LC-ωPBE-D3(BJ)/SMD//B3LYP-D4 predicts that the aqueous Si(SiH3)3–Br + H2O reaction (Si–Br cleavage, cluster model of Si following a halogen etch) (6 further explicit waters, in pure water, associative path) (remark: this method missed its lab check) has a Gibbs energy of the reactant complex relative to the separated reactants (25 °C) of 22.0 kJ/mol, a Gibbs energy of the intermediate relative to the separated reactants (adduct, 25 °C) of 8.0 kJ/mol, a Gibbs energy of the second transition state relative to the separated reactants (Si-Br breaks and H transfer, 25 °C) of 7.2 kJ/mol and a Gibbs energy of the product complex relative to the separated reactants (25 °C) of -11.6 kJ/mol.
harmonic transition-state theory on optB88-vdW//rev-vdW-DF2 predicts that the reaction Rh(C2H4)2(Cp)* → Rh(cyclo[CCHCHCHCH])(C2H4)2* + H* on Al/Rh-terminated RhAl(110) (remark: the same calculation in rev-vdW-DF2 missed its lab check on barriers; an adsorbate's ring lies on the surface, and has nearly left its metal) has a log10 of the backward rate constant in s⁻¹ (300 °C, per site at unit coverages) of -0.7.
hybrid DFT (HSE06) predicts that Nb on Li's site in ferroelectric LiTaO3 (R3c) has a distance from the Nb atom to its nearest neighbour, O (charge +4) of 1.91 Å, a displacement of the Nb atom from the lattice site (charge +4) of 0.07 Å, a distance from the Nb atom to its nearest neighbour, O (charge +3) of 1.92 Å, a displacement of the Nb atom from the lattice site (charge +3) of 0.13 Å, a distance from the Nb atom to its nearest neighbour, O (charge +2) of 1.95 Å and a displacement of the Nb atom from the lattice site (charge +2) of 0.33 Å.
hybrid DFT (HSE06) predicts that the hafnium–lanthanum complex (HfZr–LaZr) in baddeleyite (zirconium oxide) (charge 0, spin 1/2, about C1 symmetry, nucleus: La with 7 O at 2.25 to 2.45 Å, part of the defect, 2.38 Å from the atom with the most spin) (remark: a lower, rearranged state exists; the isotropic part lacks core polarization) has an isotropic ¹³⁹La hyperfine coupling a of 116 MHz and an axial ¹³⁹La hyperfine coupling b (A∥ = a + 2b) of 36.2 MHz.
DFT (r2SCAN) predicts that Sr on Hf's site next to interstitial H in HfZrO4 (Pc) (polar orthorhombic phase, Hf and Zr in alternate (001) planes, charge -1, atom: Sr with 8 O at 2.26 to 3.07 Å, part of the defect) has a Bader charge of Sr (ground state) of 1.59 e.
G0W0@ωB97X-D3(BJ)//ωB97X-D3(BJ) gives gaseous ZrCl3(hfac) (name: trichloro(hexafluoroacetylacetonato)zirconium) (remark: not checked against measurements) a binding energy of occupied level 1 (counted from the highest, with levels of like energy grouped) of 11.0 eV, a binding energy of occupied level 2 (counted from the highest, with levels of like energy grouped) of 11.6 eV, a binding energy of occupied level 3 (counted from the highest, with levels of like energy grouped) of 11.9 eV, a binding energy of occupied level 4 (counted from the highest, with levels of like energy grouped) of 12.1 eV, a binding energy of occupied level 5 (counted from the highest, with levels of like energy grouped) of 12.3 eV and a binding energy of occupied level 6 (counted from the highest, with levels of like energy grouped) of 12.6 eV.
HSE06 on r2SCAN geometries gives a Zn atom (with a share of the trapped electrons; neighbours O at 1.87, 2.00 and 2.49 Å; nearest metal Zn at 2.48 Å; 1.58 Å from the defect) at an O vacancy with one H 3.8 Å away (charge -1; as H on metal; the missing O was bonded to 1 In, 1 Ga and 2 Zn; the metals nearest to the vacant site are Zn at 1.6 Å, In at 1.6 Å, Zn at 2.1 Å, Zn at 2.4 Å and Ga at 2.9 Å) in amorphous multicomponent oxide with In, Ga and Zn cations in a mole ratio of 1:1:4 (remark: such values missed their lab check; a learned potential made the glass; it may ionize in a larger cell; metals trap two of the electrons, and in HSE06 such forms are almost never as stable as charge +1) a quadrupole coupling C_Q of ⁶⁷Zn of 40.5 MHz and a field-gradient asymmetry η of 0.54.
DD-PBE0 on HSE06 geometries gives the titanium–zirconium complex (TiAl–ZrAl) in aluminium nitride (AlN) (charge +1, spin 1/2, about Cs symmetry, nucleus: Zr with 5 N at 2.03 to 2.87 Å, part of the defect, 3.12 Å from the atom with the most spin) (remark: hardly checked against measurements for such a metal; the isotropic part lacks core polarization) an axial ⁹¹Zr hyperfine coupling b (A∥ = a + 2b) of -1.92 MHz.